* AlF adsorbed on Mo(321): rev-vdW-DF2 (remark: this method missed its lab check) adsorption energy (negative values indicate binding) -3.05 eV, formation energy E_f with respect to solid aluminum and gaseous HF and H2 -3.00 eV
* H2S adsorbed on hydroxylated β-Ga2O3(010), with 5.8 terminal OH and 5.8 bridging OH per nm², coverage 0.73 per nm², intact: RPA@PBEsol//r²SCAN+rVV10 (remark: not checked against measurements) E_ads (negative for stable adsorption) -0.37 eV